DFT results

crystal, system, method, remark, "lg(k_f/s⁻¹), ZPE-corrected, at 125 °C", "lg(k_f/s⁻¹), ZPE-corrected, at 400 °C", "log10(k_reverse [s⁻¹]) at 125 °C, incl. ZPE", "log10(k_reverse [s⁻¹]) at 400 °C, incl. ZPE"
regular Si–O bond near the a-SiO2/a-InGaZnO4 interface (model 2), "2.1 Å into the amorphous SiO2 from interface 1, total charge 0, reaction: Si-O + HF → Si-F + H-O", r2SCAN + transition-state theory with a kT/h prefactor, one path at one site in one model; may include a change elsewhere in the stack; not checked against measurements, -11.0, -1.0, 3.6, 7.6